DFT results

* cubic Mg2CdPb [F-43m]: PET-OMat-S (machine-learned potential) atomic volume 25.2 Å³ per atom